Sc on Hf's site near the interface of amorphous HfO2 on amorphous InGaZn4O7, 0.7 Å into the amorphous HfO2 from interface 1, at a site bonded to 5 O
functional: TASK
remark: one site in one model; shallow levels aren't counted
stable charge state at the VBM of amorphous InGaZn₄O₇: 1 e
charge state of lowest formation energy at the conduction band minimum of amorphous InGaZn₄O₇: -1 e